With v2-sregTM, we obtain for a 2D sheet of ScInSnF<sub>6</sub> in P3, no. 143 (1L) (remark: doubtful) an electron affinity χ of 3.45 eV.
Calculations on the Ge<sub>2</sub>STe (100) surface in P2<sub>1</sub>/m, no. 11 (17.3-Å-thick slab) with TASK yield an electron affinity χ of 3.12 eV.
With r2SCAN+D3(BJ), we obtain for the zirconium dibromide (10-11) surface in R-3, no. 148 (14.5-Å-thick slab) an electron affinity χ of 4.41 eV.
Calculations on the calcium zirconate (010) surface in Cmcm, no. 63 (20.7-Å-thick slab) with r2SCAN yield an electron affinity χ of 0.99 eV.
With r2SCAN+rVV10, we obtain for a 2D sheet of KSnFI<sub>2</sub> in P2<sub>1</sub>/m, no. 11 (2 layers thick) an electron affinity χ of 2.72 eV.
With r2SCAN, we obtain for the B8 barium oxide (11-20) surface (11.2-Å-thick slab) an electron affinity χ of 0.57 eV. Experimentally, BaO (Fm-3m) has an electron affinity of 1.3 eV.
Calculations on the zinc metatitanate (110) surface in P-1, no. 2 (11.7-Å-thick slab) with r2SCAN+D3(BJ) yield an electron affinity χ of 2.87 eV.
Calculations on the (11-20) surface of InGa3P3Sb in P3m1 (6.0 Å film) with mBEEF yield an electron affinity χ of 4.55 eV.
With HSE06, we obtain for a sheet of MnPt3O8 an electron affinity χ of 5.72 eV.
Calculations on the BaZn<sub>2</sub>Sb<sub>2</sub> (010) surface in Pnma, no. 62 (6.7-Å-thick slab) with HSE06 yield an electron affinity χ of 3.08 eV.
With optPBE-vdW, we obtain for the CsAgTeCl<sub>6</sub> (11-20) surface in P312, no. 149 (10.4-Å-thick slab) an electron affinity χ of 4.77 eV.
Calculations on the HgZn<sub>3</sub>Se<sub>4</sub> (11-20) surface in P3m1, no. 156 (4.1-Å-thick slab) with optB88-vdW yield an electron affinity χ of 3.58 eV.
With BLYP, we obtain for a (110)-oriented surface of marshite (copper(I) iodide) (8.4-Å-thick slab) an electron affinity χ of 2.66 eV. As measured, CuI (F-43m) has an electron affinity of 3 eV.
With mBEEF, we obtain for the SrLaAgSe<sub>3</sub> (100) surface in P2<sub>1</sub>/m, no. 11 (15.3-Å-thick slab) an electron affinity χ of 3.87 eV.
Calculations on the CsBi<sub>2</sub>F<sub>7</sub> (100) surface in Cmmm, no. 65 (3.6-Å-thick slab) with r2SCAN yield an electron affinity χ of 2.64 eV.
With SCAN+rVV10, we obtain for the MgY<sub>2</sub>Te<sub>4</sub> (010) surface in C2/m, no. 12 (10.6-Å-thick slab) an electron affinity χ of 3.82 eV.
With HSE06, we obtain for the Cs<sub>3</sub>Rb<sub>2</sub>CuSb<sub>2</sub> (11-20) surface in R-3m, no. 166 (12.5-Å-thick slab) an electron affinity χ of 1.65 eV.
With HISS, we obtain for a (101) slab of calcium chloride (about 14 Å thick, with iodine in place of the outermost chlorine) an electron affinity χ of 2.16 eV.
Calculations on the CeY<sub>3</sub>S<sub>6</sub> (010) surface in P2<sub>1</sub>/m, no. 11 (3.9-Å-thick slab) with HSE06 (remark: doubtful: this k-mesh is coarse for a metal) yield an electron affinity χ of 3.24 eV.
With PBEsol, we obtain for the RbSnInCl<sub>6</sub> (11-20) surface in P312, no. 149 (3.5-Å-thick slab) an electron affinity χ of 3.62 eV.
Calculations on the Ca<sub>2</sub>AsI (11-20) surface in R-3m, no. 166 (4.3-Å-thick slab) with HSE06 yield an electron affinity χ of 2.31 eV.
Calculations on a 2D sheet of AsSBr in P2<sub>1</sub>/m, no. 11 (2 layers thick) with r2SCAN+D3(BJ)-ATM yield an electron affinity χ of 4.80 eV.
With r2SCAN-L, we obtain for a (111)-oriented surface of ceria (CeO<sub>2</sub>) (6.2-Å-thick slab) an electron affinity χ of 4.33 eV. Experimentally, CeO2 (Fm-3m) has an electron affinity of 4 eV (from conduction band minimum versus vacuum).
With LDA, we obtain for a sheet of GeSb2Te4 in Pbam (2 layers) an electron affinity χ of 4.23 eV.